formula	system	theory	remark	result
Ru(0001), with a quarter layer of O in hcp hollows (2×2)	surface Ru atom (bonded to 9 Ru, and to N of the adsorbate; 1.2 Å below the adsorbate-free surface's top heavy atom) beside reacted NF3 (split into FN (on Ru) and 2 × F (on Ru)), coverage 0.99 per nm²	RPBE ΔSCF on r²SCAN+rVV10 geometries	its lab check passed, but had no case like this; other products may be lower	core-level Ru 3d5/2 binding energy (from the Fermi level, calibrated to one measured line) 279.69 eV; core-level Ru 3d5/2 binding-energy shift (relative to the substrate's own line) -0.30 eV
bare RuAl(110)	surface Ru atom (bonded to 6 Al and 4 Ru, and to 2 Cl and Mo of the adsorbate; 0.4 Å above the adsorbate-free surface's top heavy atom) beside intact adsorbed MoOCl4, coverage 1.00 per nm²	RPBE ΔSCF on r²SCAN+rVV10 geometries	its lab check passed, but had no case like this; its calibration, in a metal, may not carry over; at best metastable, as a reacted form is lower	core-level Ru 3d5/2 binding energy (from the Fermi level, calibrated to one measured line) 279.21 eV